First-principles data

We ran r²SCAN+rVV10 on the reaction Si-O + H2 → Si-H + H-O of one molecule with one Si-O bond in methyl-terminated OSG (SiCOH) with Me/Si ≈ 0.33 (Si30C10O55H30 cell) (attack on Si bonded to 4 O, cleaving one typical 1.6 Å bond to O that bridges 2 Si at 164°) (remark: the glass is a bond-switching model) and found that its zero-point shift in the energy of the molecular precursor state at the bond (free gas and empty glass as reference) is 0.07 eV, its ΔE_ZPE at the TS (vs. free gas + empty glass) is 0.14 eV and its zero-point energy correction to the reaction energy (relative to the free gas and the empty glass) is 0.26 eV.
We ran r²SCAN+rVV10 on the reaction Si-H + H2 → Si-H + H2 of one molecule with one Si-H bond in a-Si:H with 10 at.% H (H12Si108 model) (at a 1.5 Å bond chosen as representative, where the Si under attack has one H neighbor at 1.50 Å and three Si at 2.38, 2.39 and 2.41 Å, and the leaving H is bound to 1 Si) (remark: a learned potential made the glass; some cells of the glass have a lower form) and found that its zero-point shift in the energy of the molecular precursor state at the bond (free gas and empty glass as reference) is 0.09 eV.
When the reaction Hf-O + H2O → Hf-OH + H-O of one molecule with one Hf-O bond in amorphous phase of Hf2Si2O5N2 (single representative site, Hf-O length 2.11 Å, attacked Hf coordination 4 O + 2 N, leaving O coordination 1 Si + 2 Hf, angles at O of 97 and 100 deg to the bond) is calculated with r²SCAN+rVV10 (remark: a learned potential made the glass; other bonds change too), the zero-point shift in the energy of the molecular precursor state at the bond (free gas and empty glass as reference) is 0.09 eV.
We ran r²SCAN+rVV10 on the reaction Si-N + HF → Si-F + H-N of one molecule with one Si-N bond in amorphous SiOCN network in which 11% of the atoms are hydrogen (simulation cell Si40O40N18C10H14) (for a single 1.75 Å bond selected for a low-lying final state, target Si attached to 2 O and 2 N, leaving N 3-fold coordinated by Si at 125° and 126° to the bond) (remark: the glass is a bond-switching model) and found that its zero-point shift in the energy of the molecular precursor state at the bond (free gas and empty glass as reference) is 0.07 eV, its ΔE_ZPE at the TS (vs. free gas + empty glass) is 0.03 eV and its zero-point energy correction to the reaction energy (relative to the free gas and the empty glass) is 0.12 eV.
We ran r²SCAN+rVV10 on the reaction Si-O + HCl → Si-Cl + H-O of one molecule with one Si-O bond in amorphous organosilicate dielectric (SiCOH) containing one -CH3 group per silicon atom (simulated as Si22C22O33H66) (representative scissile bond of 1.63 Å, attacked Si center bearing 3 O and 1 C, departing O 2-fold coordinated by Si with a bond angle of 145°) (remark: the glass is a bond-switching model) and found that its zero-point shift in the energy of the molecular precursor state at the bond (free gas and empty glass as reference) is 0.05 eV and its zero-point energy correction to the reaction energy (relative to the free gas and the empty glass) is 0.13 eV.
We ran r²SCAN+rVV10 on the reaction Ge-S + H2O → Ge-OH + H-S of one molecule with one Ge-S bond in amorphous phase of GeS2 (single 2.15 Å bond picked for low TS energy, attacked Ge 3-fold coordinated by S, leaving S 2-fold coordinated by Ge, bond angle at that S 105°) (remark: a learned potential made the glass) and found that its zero-point shift in the energy of the molecular precursor state at the bond (free gas and empty glass as reference) is 0.06 eV.
We ran r²SCAN+rVV10 on the reaction Si-H + H2O → Si-OH + H2 of one molecule with one Si-H bond in amorphous Si40C44H60 (SiC:H, [H] = 42 at.%) (at one 1.49 Å bond selected for a low transition-state energy, attacked Si coordinated by H (1.49 Å) and three C (1.85, 1.93 and 1.97 Å), leaving H by 1 Si) (remark: the glass is a bond-switching model) and found that its zero-point shift in the energy of the molecular precursor state at the bond (free gas and empty glass as reference) is 0.08 eV, its ΔE_ZPE at the TS (vs. free gas + empty glass) is -0.03 eV and its zero-point contribution to the reaction energy (referenced to the isolated molecule and the empty glass, by-product in the gas phase) is -0.14 eV.
We ran r²SCAN+rVV10 on the reaction Si-C + H2O → Si-OH + H-C of one molecule with one Si-C bond in amorphous SiBCN with 8% H (modelled as Si28B24N54C8H10) (at one 2.01 Å bond picked as typical, with the attacked Si bonded to 2 N and 2 C, and the leaving C to 4 Si at angles of 91°, 115° and 117° to the bond) (remark: the glass is a bond-switching model; this glass's gap and easiest reactions may be those of defects) and found that its zero-point shift in the energy of the molecular precursor state at the bond (free gas and empty glass as reference) is 0.13 eV.